Calculated properties

Mn₂S₄Ti in Cm
functional: DFT-r2SCAN
remark: without LO-TO splitting
highest phonon wavenumber at q = 0 (without LO–TO splitting): 344 cm^-1